PBEsol gives monoclinic PdNi₃Ge₂Si₂ (Pm) ([001] axis strained uniaxially by +1%) a DOS within ~0.2 eV of EF of 0.309 states/eV per atom, a strain-induced change in total energy of 0.509 meV atom⁻¹ and a uniaxial tensile stress (negative in compression) of 0.921 GPa.

PBEsol predicts that hexagonal CoNi₄Cu₅ (P-6m2) (+1.5% (0001) biaxial strain) has a DOS within ~0.2 eV of EF of 0.931 states/eV per atom, a spin polarization near EF of -25.75 %, a largest on-site spin moment of 1.644 μ_B, a strain-induced change in total energy of 5.754 meV atom⁻¹ and a half-trace of the in-plane stress tensor (compression negative) of 5.702 GPa.

r2SCAN+rVV10 gives β-tin-type InSb (I-4m2) (-1% (001) biaxial strain) a DOS within ~0.2 eV of EF of 0.378 states/eV per atom and a Fermi-surface average of vF of 12.59 10⁵ m/s.

PBE predicts that anti-NiAs-type NbN has a DOS within ~0.2 eV of EF of 0.205 states/eV per atom and a Fermi-surface average of vF of 4.495 10⁵ m/s.

PBEsol predicts that trigonal Si₃CGe₂ (P3m1) (-4.5% (0001) biaxial strain) has a DOS within ~0.2 eV of EF of 0.251 states/eV per atom, a strain-induced change in total energy of 38.35 meV atom⁻¹ and a half-trace of the in-plane stress tensor (compression negative) of -6.845 GPa.

PBEsol gives hexagonal TiS (P6₃/mmc) (ε = +1% along [0001], all other strain components zero) a DOS within ~0.2 eV of EF of 0.588 states/eV per atom and a Fermi-surface average of vF of 2.679 10⁵ m/s.

SCAN predicts that tetragonal Sr₂RuNbO₆ (P4/mmm) (-4.5% (001) biaxial strain) (remark: doubtful) has a DOS within ~0.2 eV of EF of 0.142 states/eV per atom, a spin polarization near EF of -77.30 % and a largest on-site spin moment of 0.869 μ_B.

PBEsol gives ScTe (P63/mmc) (+1.5% uniaxial strain along [11-20]) a DOS within ~0.2 eV of EF of 0.519 states/eV per atom, a strain-induced change in total energy of 0.934 meV atom⁻¹ and a uniaxial tensile stress (negative in compression) of 0.847 GPa.

r2SCAN predicts that monoclinic Pt₃PdSi₄ (Pm) has a DOS within ~0.2 eV of EF of 0.214 states/eV per atom.

LAK predicts that tetragonal TaTiRu₂ (P4/mmm) (+3% (100) biaxial strain) has a DOS within ~0.2 eV of EF of 0.701 states/eV per atom.

LDA predicts that trigonal CSi₃ (P3m1) has a DOS within ~0.2 eV of EF of 0.239 states/eV per atom and a Fermi-surface average of vF of 5.550 10⁵ m/s.

vdW-DF-C09 gives a two-dimensional crystal of VWMoS₆ a DOS within ~0.2 eV of EF of 0.463 states/eV per atom.